{"compound": "SiClF3 adsorbed on Si-terminated hexagonal MoSi2(10-11)", "method": "RPBE//rev-vdW-DF2", "remark": "the same calculation in rev-vdW-DF2 missed its lab check", "adsorption energy, with more negative values meaning stronger binding [eV]": 0.12, "formation energy referenced to gas-phase HF, SiH4, HCl and H2 [eV]": -4.04}
{"compound": "gaseous Me2S2⁻", "system": "doublet, anion of: dimethyl disulfide", "method": "ωB97X-D3(BJ)", "E_ZPE [eV]": 2.057}
{"compound": "H_i in low-density a-InGaZnO4 (ρ = 5.53 g/cm³)", "system": "168-atom sample no. 6, Fermi level at the conduction band minimum, against ½H2", "method": "HSE06 hybrid DFT", "remark": "a learned potential made the glass; not checked against measurements", "formation energy of the energetically most favourable site, charge +1 [eV]": -0.83, "ΔE_f(q = -1) at the lowest-energy site, with q = -1 limited to the hydride [eV]": 0.55}
{"compound": "Ge–Si bond cleavage in GeH(GeH3)(SiH3)-SiH3 (a cluster model of SiGe) by HF in aqueous solution", "system": "3 further explicit waters, etchant at 1 mol/L, direct path with no adduct", "method": "LC-ωPBE-D3(BJ)/SMD//B3LYP-D4", "remark": "this method missed its lab check; ωB97M-V's barriers for Ge and SiGe are far above those from measured etch rates", "free energy of activation ΔG_act (25 °C, max. rise from reactants or any prior minimum) [kJ/mol]": 185.9, "log10(k_Eyring/s⁻¹) per bond at 25 °C with 1 mol/L etchant": -19.8}